When gaseous Ge(OH)(hfac) (name: (hexafluoroacetylacetonato)(hydroxo)germanium) is calculated with G0W0@ωB97X-D3(BJ)//ωB97X-D3(BJ) (remark: not checked against measurements), the binding energy of occupied level 18 (counted from the highest, with levels of like energy grouped) is 20.7 eV, the binding energy of occupied level 19 (counted from the highest, with levels of like energy grouped) is 20.7 eV, the binding energy of occupied level 20 (counted from the highest, with levels of like energy grouped) is 21.5 eV, the binding energy of occupied level 21 (counted from the highest, with levels of like energy grouped) is 22.4 eV, the binding energy of occupied level 22 (counted from the highest, with levels of like energy grouped) is 24.1 eV and the binding energy of occupied level 23 (counted from the highest, with levels of like energy grouped) is 25.0 eV.
When gaseous S(OtBu)2 (name: bis(tert-butoxo)sulfur) is calculated with G0W0@ωB97X-D3(BJ)//ωB97X-D3(BJ) (remark: not checked against measurements), the binding energy of occupied level 18 (counted from the highest, with levels of like energy grouped) is 21.4 eV, the binding energy of occupied level 19 (counted from the highest, with levels of like energy grouped) is 22.5 eV, the binding energy of occupied level 20 (counted from the highest, with levels of like energy grouped) is 25.2 eV, the binding energy of occupied level 21 (counted from the highest, with levels of like energy grouped) is 25.5 eV, the binding energy of occupied level 22 (counted from the highest, with levels of like energy grouped) is 31.0 eV and the binding energy of occupied level 23 (counted from the highest, with levels of like energy grouped) is 32.2 eV.
When gaseous PhNMe2 (name: N,N-dimethylaniline) is calculated with G0W0@ωB97X-D3(BJ)//ωB97X-D3(BJ) (remark: not checked against measurements), the binding energy of occupied level 18 (counted from the highest, with levels of like energy grouped) is 21.2 eV, the binding energy of occupied level 19 (counted from the highest, with levels of like energy grouped) is 23.2 eV, the binding energy of occupied level 20 (counted from the highest, with levels of like energy grouped) is 23.5 eV, the binding energy of occupied level 21 (counted from the highest, with levels of like energy grouped) is 25.9 eV and the binding energy of occupied level 22 (counted from the highest, with levels of like energy grouped) is 29.0 eV.
We ran G0W0@ωB97X-D3(BJ)//ωB97X-D3(BJ) on gaseous Si(OMe)3(OAc) (name: (acetato)trimethoxysilane) (remark: not checked against measurements) and found that its binding energy of occupied level 18 (counted from the highest, with levels of like energy grouped) is 20.1 eV, its binding energy of occupied level 19 (counted from the highest, with levels of like energy grouped) is 22.5 eV, its binding energy of occupied level 20 (counted from the highest, with levels of like energy grouped) is 23.0 eV, its binding energy of occupied level 21 (counted from the highest, with levels of like energy grouped) is 24.4 eV, its binding energy of occupied level 22 (counted from the highest, with levels of like energy grouped) is 31.1 eV and its binding energy of occupied level 23 (counted from the highest, with levels of like energy grouped) is 32.0 eV.